Calculated properties

A C atom (bonded to H and 2 C; one of 3 alike) of intact adsorbed pyridine on p(2×2)-O/Ir(111) (0.25 ML, fcc hollow) (areal coverage of 0.98 per square nanometer) was studied in r²SCAN on r²SCAN+rVV10 geometries (remark: at best metastable, as a reacted form is lower), where its C Bader charge (ground state) equals 0.06 e, its Bader charge on C in the core-hole state, including the charge of the hole equals -1.26 e, its ΔN_Bader of the adsorbate (core-hole state minus ground state, overestimates charge transfer) equals 0.69 and its peak-to-peak variation of the initial-state carbon 1s shift among like atoms equals 0.28 eV.